1. monoclinic (P21/c) ZrO2 with Ce on 6.25% of the cation sites, clamped to the polar phase's (111) plane at +3% biaxial strain, in its own lowest orientation, one quasi-random Zr30Ce2O64 cell: r²SCAN (remark: not checked against measurements) mean static k value at fixed strain 23.0, strain-clamped static relative permittivity normal to the film, long axis at about 55° and twofold axis at about 55° to the normal, which lies in the obtuse angle 23.2, average ion-clamped dielectric constant ε_∞ 5.11, lowest principal static dielectric constant at constant strain 19.0, intermediate principal component of the static permittivity tensor (clamped) 24.0, highest principal component of the static clamped-strain permittivity 26.0
2. tetragonal (P42/nmc) ZrO2 with Y on 18.8% of the cation sites and compensating vacancies on 4.69% of the O sites, stress-free, one quasi-random Zr26Y6O61 cell: DFT-LDA (remark: the same calculation in r2SCAN+rVV10 missed its lab check; the tetragonal cell is distorted, and is tetragonal only on average; nearer to cubic than to tetragonal) mean static k value at fixed strain 30.7, lowest principal static dielectric constant at constant strain 28.3, intermediate principal component of the static permittivity tensor (clamped) 29.6, highest principal component of the static clamped-strain permittivity 34.2
3. lead-doped Hf0.5Zr0.5O2, monoclinic P21/c polymorph, 6.25% cation-site substitution, 3.12% of O sites vacant as compensation, stress-free, one quasi-random Hf15Zr15Pb2O62 cell: r²SCAN mean static k value at fixed strain 20.2, lowest principal static dielectric constant at constant strain 17.1, intermediate principal component of the static permittivity tensor (clamped) 21.6, highest principal component of the static clamped-strain permittivity 22.1
4. Sc-doped t-ZrO2 (P42/nmc) with 6.25% cation substitution, 1.56% charge-compensating and 1.56% uncompensated O vacancies per O site, stress-free, one quasi-random Zr30Sc2O62 cell: r²SCAN (remark: the same calculation in r2SCAN+rVV10 missed its lab check) mean static k value at fixed strain 48.6, lowest principal static dielectric constant at constant strain 19.9, intermediate principal component of the static permittivity tensor (clamped) 59.6, highest principal component of the static clamped-strain permittivity 66.2
5. Be/W co-substituted rutile TiO2 (1 Be and 1 W per 8 f.u., each replacing one Ti), lowest arrangement found, stress-free, space group P1, the ideal rutile cell's axes a ≤ b, single domain at 0 K and fixed strain: GGA-PBEsol (remark: the same calculation in r2SCAN+rVV10 missed its lab check; the rutile cell is partly reconstructed; the cell is polar, so this may be a frozen ferroelectric's response; undoped rutile TiO2 comes out much too soft) average total (electronic + ionic) dielectric constant 61.5, zero-frequency relative permittivity along a 63.8, static ε_r along b 72.8, total (ionic + electronic) dielectric constant in the c direction 48.0
6. Gd,Ga-codoped polar orthorhombic (Pca2_1) ZrO2 with Gd on 3.12% and Ga on 3.12% of the cation sites and compensating vacancies on 1.56% of the O sites, stress-free, one quasi-random Zr30GdGaO63 cell: HSE mean static k value at fixed strain 26.0, ε_a at fixed strain (static, long axis) 21.2, ε_22(0), electronic plus ionic, at fixed strain 26.9, κ along the polar axis c (static, fixed strain) 29.9
7. anatase TiO2 with 1 Be for Ti and 1 O vacancy in 16 formula units, lowest arrangement found, stress-free, space group P1, the ideal anatase cell's axes a ≤ b, single domain at 0 K and fixed strain: GGA-PBEsol (remark: the same calculation in r2SCAN+rVV10 missed its lab check; the cell is polar, so this may be a frozen ferroelectric's response) average total (electronic + ionic) dielectric constant 41.7, zero-frequency relative permittivity along a 48.0, static ε_r along b 52.5, total (ionic + electronic) dielectric constant in the c direction 24.7
8. TiO2:Zr (rutile, 6 Zr_Ti in 8 f.u.), one quasi-random cell, stress-free, space group Cm, the ideal rutile cell's axes a ≤ b, single domain at 0 K and fixed strain: DFT-LDA (remark: the same calculation in r2SCAN+rVV10 missed its lab check; the cell is polar, so this may be a frozen ferroelectric's response; undoped rutile TiO2 comes out much too soft) average total (electronic + ionic) dielectric constant 46.4, zero-frequency relative permittivity along a 48.0, static ε_r along b 48.0, total (ionic + electronic) dielectric constant in the c direction 43.0
9. oxygen-deficient Al-doped rutile TiO2 (2 Ti-site Al and 1 O vacancy in 8 f.u.), lowest arrangement found, (001) film at +2% biaxial strain, space group Cm, the ideal rutile cell's axes a ≤ b, single domain at 0 K and fixed strain: GGA-PBEsol (remark: the same calculation in r2SCAN+rVV10 missed its lab check; the cell is polar, so this may be a frozen ferroelectric's response; undoped rutile TiO2 comes out much too soft) average total (electronic + ionic) dielectric constant 48.4, static relative permittivity along the film normal 87.1, zero-frequency relative permittivity along a 29.0, static ε_r along b 29.0, total (ionic + electronic) dielectric constant in the c direction 87.2
10. monoclinic (P21/c) HfO2 with Al on 12.5% of the cation sites and compensating vacancies on 3.12% of the O sites, with the dopants clustered on neighbouring sites, stress-free, Hf28Al4O62 cell: r²SCAN mean static k value at fixed strain 17.2, lowest principal static dielectric constant at constant strain 15.0, intermediate principal component of the static permittivity tensor (clamped) 16.9, highest principal component of the static clamped-strain permittivity 19.8
11. polar orthorhombic HfO2 (space group 29) with cation-site Sr at 6.25% and compensating O vacancies on 3.12% of the O sublattice, (111) film at 0% biaxial strain, one quasi-random Hf30Sr2O62 cell: DFT-LDA (remark: not checked against measurements) mean static k value at fixed strain 21.2, κ along the surface normal of the film (static, fixed strain) 22.0, average ion-clamped dielectric constant ε_∞ 5.04, ε_a at fixed strain (static, long axis) 19.4, ε_22(0), electronic plus ionic, at fixed strain 22.1, κ along the polar axis c (static, fixed strain) 22.1
12. polar orthorhombic (Pca21) Hf0.5Zr0.5O2 with S on 3.12% of the anion sites, stress-free, one quasi-random Hf16Zr16O62S2 cell: HSE mean static k value at fixed strain 23.7, ε_a at fixed strain (static, long axis) 21.0, ε_22(0), electronic plus ionic, at fixed strain 25.1, κ along the polar axis c (static, fixed strain) 24.9
13. a (110) superlattice of rutile TiO2 and SiO2, 3 and 1 cation planes in turn, stress-free, space group Pmma, the ideal rutile cell's axes a ≤ b, single domain at 0 K and fixed strain: GGA-PBEsol (remark: the same calculation in r2SCAN+rVV10 missed its lab check; functionals give different space groups; undoped rutile TiO2 comes out much too soft) average total (electronic + ionic) dielectric constant 464, static dielectric constant along the stacking direction 47.2, zero-frequency relative permittivity along a 62.2, static ε_r along b 62.2, total (ionic + electronic) dielectric constant in the c direction 1270
14. Sc-doped tetragonal (P42/nmc) Hf0.5Zr0.5O2 with Sc on 6.25% of cation sites and compensating vacancies on 1.56% of O sites, clamped to the polar phase's (111) plane at +2% biaxial strain, in its own lowest orientation, one quasi-random Hf15Zr15Sc2O63 cell: DFT-LDA (remark: the same calculation in r2SCAN+rVV10 missed its lab check; the tetragonal cell is distorted, and is tetragonal only on average) mean static k value at fixed strain 32.4, strain-clamped static relative permittivity normal to the film, c axis at about 55° to the normal 25.4, lowest principal static dielectric constant at constant strain 20.7, intermediate principal component of the static permittivity tensor (clamped) 31.7, highest principal component of the static clamped-strain permittivity 45.0
15. scandium-doped HfO2, monoclinic P21/c polymorph, 12.5% cation-site substitution, 3.12% of O sites vacant as compensation, stress-free, one quasi-random Hf28Sc4O62 cell: r²SCAN mean static k value at fixed strain 17.2, lowest principal static dielectric constant at constant strain 14.8, intermediate principal component of the static permittivity tensor (clamped) 18.0, highest principal component of the static clamped-strain permittivity 18.8
16. monoclinic (P21/c) Hf0.5Zr0.5O2 with S on 6.25% of the anion sites, stress-free, one quasi-random Hf16Zr16O60S4 cell: DFT-LDA mean static k value at fixed strain 20.6, lowest principal static dielectric constant at constant strain 17.2, intermediate principal component of the static permittivity tensor (clamped) 21.1, highest principal component of the static clamped-strain permittivity 23.5
17. perovskite SrTiO3:Ga,F (1 Ga_Ti + 1 F_O per 8 f.u.), lowest arrangement found, stress-free, space group Pm, pseudocubic axes a ≤ b ≤ c, single domain at 0 K and fixed strain: r2SCAN+rVV10 with PBEsol's Born charges and ε∞ (remark: this method missed its lab check; a very soft mode makes the permittivity uncertain along one axis; the cell is polar, so this may be a frozen ferroelectric's response; its symmetry isn't settled; omits the quantum motion that keeps real SrTiO3 non-polar) average total (electronic + ionic) dielectric constant 202, zero-frequency relative permittivity along a 233, static ε_r along b 262, total (ionic + electronic) dielectric constant in the c direction 110
18. rutile TiO2 with 1 P for Ti and 1 N for O in 8 formula units, lowest arrangement found, stress-free, space group P1, the ideal rutile cell's axes a ≤ b, single domain at 0 K and fixed strain: r2SCAN+rVV10 with PBEsol's Born charges and ε∞ (remark: this method missed its lab check; the cell is polar, so this may be a frozen ferroelectric's response; undoped rutile TiO2 comes out much too soft) average total (electronic + ionic) dielectric constant 67.7, zero-frequency relative permittivity along a 52.1, static ε_r along b 79.0, total (ionic + electronic) dielectric constant in the c direction 72.0
19. perovskite SrHfO3 with 1 N for O and 1 F for O in 8 formula units, lowest arrangement found, stress-free, space group P1, pseudocubic axes a ≤ b ≤ c, single domain at 0 K and fixed strain: r2SCAN+rVV10 with PBEsol's Born charges and ε∞ (remark: this method missed its lab check) average total (electronic + ionic) dielectric constant 26.7, zero-frequency relative permittivity along a 26.5, static ε_r along b 26.2, total (ionic + electronic) dielectric constant in the c direction 27.4
20. polar orthorhombic HfO2 (space group 29) with cation-site B at 6.25% and compensating O vacancies on 1.56% of the O sublattice, stress-free, one quasi-random Hf30B2O63 cell: DFT-LDA mean static k value at fixed strain 20.6, ε_a at fixed strain (static, long axis) 18.3, ε_22(0), electronic plus ionic, at fixed strain 21.8, κ along the polar axis c (static, fixed strain) 21.6
21. tetragonal (P42/nmc) ZrO2 with Gd on 6.25% of the cation sites, Ti on 3.12% of the cation sites and compensating vacancies on 1.56% of the O sites, stress-free, one quasi-random Zr29Gd2TiO63 cell: DFT-LDA (remark: the same calculation in r2SCAN+rVV10 missed its lab check) mean static k value at fixed strain 35.7, lowest principal static dielectric constant at constant strain 23.9, intermediate principal component of the static permittivity tensor (clamped) 38.3, highest principal component of the static clamped-strain permittivity 44.9
22. polar orthorhombic Hf0.5Zr0.5O2 (space group 29) with cation-site Be at 9.38% and compensating O vacancies on 4.69% of the O sublattice, stress-free, one quasi-random Zr15Hf14Be3O61 cell: r2SCAN+rVV10 mean static k value at fixed strain 21.5, ε_a at fixed strain (static, long axis) 20.0, ε_22(0), electronic plus ionic, at fixed strain 21.5, κ along the polar axis c (static, fixed strain) 23.0
23. oxygen-deficient Al-doped rutile TiO2 (2 Ti-site Al and 1 O vacancy in 16 f.u.), lowest arrangement found, (001) film at -1% biaxial strain, space group Cm, the ideal rutile cell's axes a ≤ b, single domain at 0 K and fixed strain: GGA-PBEsol (remark: the same calculation in r2SCAN+rVV10 missed its lab check; the rutile cell can't hold a distortion that may lower it; a very soft mode makes the permittivity uncertain normal to the film; functionals disagree on whether it's polar; the cell is polar, so this may be a frozen ferroelectric's response; undoped rutile TiO2 comes out much too soft) average total (electronic + ionic) dielectric constant 311, static relative permittivity along the film normal 740, zero-frequency relative permittivity along a 98.9, static ε_r along b 98.9, total (ionic + electronic) dielectric constant in the c direction 740
24. Ti-substituted Hf0.5Zr0.5O2 (monoclinic, P21/c) with a Ti cation fraction of 37.5%, stress-free, one quasi-random Ti12Hf10Zr10O64 cell: GGA-PBEsol mean static k value at fixed strain 24.9, lowest principal static dielectric constant at constant strain 18.6, intermediate principal component of the static permittivity tensor (clamped) 25.2, highest principal component of the static clamped-strain permittivity 30.8